Simulation summary

Task: estimate the r2SCAN molecular dynamics result for the recoil ejection of F from the surface of fluorinated MgO(111), with 13.1 bridging F per nm² (outermost F atom with 3 F-Mg bonds to the surface, 9.176 eV recoil along the outward surface normal, 0.91 nm² cell, 0 K, single trajectory) (remark: the fragment may still share charge with the slab where its flight was stopped).
Answer: magnetic moment from the spin density inside the F's atomic spheres at a simulation time of 5.68 fs 0.00 Bohr magnetons, magnetic moment from the spin density inside the F's atomic spheres at a simulation time of 11.91 fs 0.00 Bohr magnetons, magnetic moment from the spin density inside the F's atomic spheres at a simulation time of 17.83 fs 0.00 Bohr magnetons, magnetic moment from the spin density inside the F's atomic spheres at a simulation time of 26.1 fs 0.00 Bohr magnetons, magnetic moment from the spin density inside the F's atomic spheres at a simulation time of 35.95 fs 0.00 Bohr magnetons and magnetic moment from the spin density inside the F's atomic spheres at a simulation time of 45.47 fs 0.32 Bohr magnetons

Task: estimate the r2SCAN molecular dynamics result for the recoil ejection of F from the surface of initially clean TiN(100) with 2.8 F atoms added per nm² (0.71 nm² slab at 0 K, outermost F with 1 bond to substrate Ti, launched at 6.479 eV along the outward normal, single run) (remark: the fragment may still share charge with the slab where its flight was stopped).
Answer: magnetic moment from the spin density inside the F's atomic spheres at a simulation time of 6.9 fs 0.00 Bohr magnetons, magnetic moment from the spin density inside the F's atomic spheres at a simulation time of 14.91 fs 0.00 Bohr magnetons, magnetic moment from the spin density inside the F's atomic spheres at a simulation time of 22.7 fs 0.00 Bohr magnetons, magnetic moment from the spin density inside the F's atomic spheres at a simulation time of 33.47 fs 0.22 Bohr magnetons and magnetic moment from the spin density inside the F's atomic spheres at a simulation time of 45.47 fs 0.35 Bohr magnetons

Q: What does r2SCAN molecular dynamics give for the recoil ejection of F from the surface of (111)-oriented Si slab with one Si-H bond per top atom, to which 0.9 HF per nm² is then added (1.15 nm² slab at 0 K, outermost F with 1 bond to substrate Si, launched at 6.616 eV along the outward normal, single run)?
A: The magnetic moment from the spin density inside the F's atomic spheres at a simulation time of 6.88 fs is 0.00 Bohr magnetons, the magnetic moment from the spin density inside the F's atomic spheres at a simulation time of 15.16 fs is 0.00 Bohr magnetons, the magnetic moment from the spin density inside the F's atomic spheres at a simulation time of 24.16 fs is 0.00 Bohr magnetons, the magnetic moment from the spin density inside the F's atomic spheres at a simulation time of 36.16 fs is 0.45 Bohr magnetons, the magnetic moment from the spin density inside the F's atomic spheres at a simulation time of 51.16 fs is 0.51 Bohr magnetons and the magnetic moment from the spin density inside the F's atomic spheres at a simulation time of 67.66 fs is 0.54 Bohr magnetons.

Task: estimate the r2SCAN molecular dynamics result for the recoil ejection of F from the surface of F-modified W(110) (4.7 F nm⁻² added to the bare surface) (outermost F atom with 2 F-W bonds to the surface, 5.708 eV recoil along the outward surface normal, 0.85 nm² cell, 0 K, single trajectory) (remark: may be off, as the trajectory didn't conserve energy well).
Answer: magnetic moment from the spin density inside the F's atomic spheres at a simulation time of 7.31 fs 0.00 Bohr magnetons, magnetic moment from the spin density inside the F's atomic spheres at a simulation time of 15.82 fs 0.00 Bohr magnetons, magnetic moment from the spin density inside the F's atomic spheres at a simulation time of 24.42 fs 0.00 Bohr magnetons, magnetic moment from the spin density inside the F's atomic spheres at a simulation time of 37.1 fs 0.00 Bohr magnetons, magnetic moment from the spin density inside the F's atomic spheres at a simulation time of 52.54 fs 0.45 Bohr magnetons and magnetic moment from the spin density inside the F's atomic spheres at a simulation time of 67.38 fs 0.49 Bohr magnetons